First-principles data

Formula & Space group & Method & Magnetic moment [μ_B/atom] \\
\hline
Ni6P & No. 59 & DFT-PBE & 0.00 \\